At the r2SCAN+rVV10 level, an unsupported (101̄0) film of hexagonal (P-3m1) La₂O₃, 5 cation layers thick (indexed on a 3.9 × 3.9 × 6.1 Å cell, bare) (remark: not checked against measurements) shows a mean bond length in cation layer 1 (counted from the face with the higher vacuum level) of 2.382 Å, a mean bond length in cation layer 2 (counted from the face with the higher vacuum level) of 2.448 Å, a mean bond length in cation layer 3 (counted from the face with the higher vacuum level) of 2.440 Å, a mean bond length in cation layer 4 (counted from the face with the higher vacuum level) of 2.447 Å and a mean bond length in cation layer 5 (counted from the face with the higher vacuum level) of 2.383 Å.
According to r2SCAN+rVV10, a free-standing (110) film of 8 cation layers cut from monoclinic (P21/c) HfO2 (with 3 HCl taken up on each face per 38 Å² cell) (remark: not checked against measurements) has a mean bond length in cation layer 1 (counted from the surface, mean of both faces) of 2.202 Å, a mean bond length in cation layer 2 (counted from the surface, mean of both faces) of 2.149 Å, a mean bond length in cation layer 3 (counted from the surface, mean of both faces) of 2.128 Å and a mean bond length in cation layer 4 (counted from the surface, mean of both faces) of 2.127 Å.
At the r2SCAN+rVV10 level, a free-standing (0001) film of 6 cation layers cut from wurtzite (P63mc) ZnO (2×2 cell, with 4 × (OH⁻ added on the positive face and H⁺ added on the negative face) per 36 Å² cell) (remark: not checked against measurements; without spin, though a triplet is lower in r2SCAN+rVV10) shows a mean bond length in cation layer 1 (counted from the polarization's positive face) of 2.113 Å, a mean bond length in cation layer 2 (counted from the polarization's positive face) of 1.964 Å, a mean bond length in cation layer 3 (counted from the polarization's positive face) of 1.970 Å, a mean bond length in cation layer 4 (counted from the polarization's positive face) of 1.971 Å, a mean bond length in cation layer 5 (counted from the polarization's positive face) of 1.972 Å and a mean bond length in cation layer 6 (counted from the polarization's positive face) of 2.013 Å.